First-principles data

Q: What does rev-vdW-DF2 give for WSbI (P-6m2, hexagonal)?
A: The ρ_calc is 9.934 g/cm^3, the mean nearest-neighbour distance is 2.810 Å, the cell length a is 3.370 Å, the c-axis lattice parameter is 14.70 Å and the average distance from the Sb site to its 3 nearest neighbors is 2.797 Å.

Task: estimate the DFT-PBEsol result for B2 MnZn (Pm-3m, cubic).
Answer: magnetic moment 0.00 μ_B/atom